{"formula": "PtRh", "sg": "I4_1/amd, no. 141", "case": "neutral point defect Pt_Rh, 32-atom supercell, Pt-rich conditions", "xc": "mBEEF", "remark": "doubtful: it includes the strain energy of another functional's geometry", "defect formation energy [eV]": -0.06}